Calculated properties

With r2SCAN meta-GGA, we obtain for V₄NbHf (space group F4̄3m) an a-axis lattice constant of 7.201 Å, a ρ of 8.452 g/cm^3 and an average nearest-neighbor distance of 2.688 Å.